Crystal; Symmetry; System; Functional; Remark; Germanium-73 hyperfine tensor eigenvalue closest to zero [MHz]; ⁷³Ge principal hyperfine coupling constant of intermediate magnitude [MHz]; ⁷³Ge principal hyperfine coupling constant (largest in magnitude) [MHz]
α-quartz GeO2; -; titanium atom occupying a germanium lattice site (Ti_Ge), charge +1, spin 1/2, about C1 symmetry, nucleus: Ge with 4 O at 1.73 to 1.76 Å, 4.36 Å from the atom with the most spin; hybrid DFT (HSE06); "a lower, rearranged state exists; the isotropic part lacks core polarization"; 0.79; 0.84; 0.85
zinc-blende SiGe; F-43m, cubic; nickel atom occupying a silicon lattice site (Ni_Si), an ordered alloy, charge -1, spin 1/2, about Cs symmetry, nucleus: Ge with 1 Ni at 2.35 Å and 3 Si at 2.39 to 2.44 Å, 2.35 Å from the atom with the most spin, mean of 2 alike; hybrid DFT (HSE06); "not the lowest state that a search found; not HSE06's ground state; the isotropic part lacks core polarization"; -45.7; -47.1; -48.8
alpha-Ge; -; oxygen-sulfur pair (O_i–S_Ge), at the measured lattice, charge +1, spin 1/2, about C1 symmetry, nucleus: Ge with 4 Ge at 2.44 to 2.45 Å, 6.11 Å from the atom with the most spin; hybrid DFT (HSE06); the isotropic part lacks core polarization; -14.4; -14.7; -17.4